First-principles data

LDA gives a (010) slab of orthorhombic Ga2Al3As4Sb (space group Imm2) (6.1 Å thick film) (remark: doubtful: it includes the strain energy of another functional's geometry) a γ_surf of 0.87 J/m2.

PBEsol predicts that a (11-20) slab of rhombohedral CaZnPH (space group R-3m) (6.0 Å thick film) has a γ_surf of 0.85 J/m2.

HSEsol gives a (010) slab of orthorhombic Rb2AgTaS4 (space group Fddd) (6.8 Å thick film) (remark: doubtful: it includes the strain energy of another functional's geometry) a γ_surf of 0.16 J/m2.

r2SCAN gives a (100) slab of tetragonal In5AsSb4 (space group I-4) (20.3 Å thick film) a γ_surf of 0.64 J/m2.

PBEsol predicts that a (110) slab of cubic GdPd2In (space group Fm-3m) (9.5 Å thick film) has a γ_surf of 1.02 J/m2.

PBEsol predicts that a (101) slab of tetragonal Sc2ZrGa2 (space group P4/mbm) (12.3 Å thick film) (remark: doubtful: the cells may differ in a second way, such as a distortion that only some of them made, so their differences needn't come from the stated change) has a γ_surf of 1.55 J/m2.

HSE06 gives the (110) surface of PtGaAl4 (space group I41/amd) (6.3 Å film) (remark: doubtful: it includes the strain energy of another functional's geometry) a γ_surf of 1.32 J/m2.

r2SCAN+SOC predicts that a (001) slab of marcasite-type RuN2 (6.7 Å thick film) has a γ_surf of 1.62 J/m2.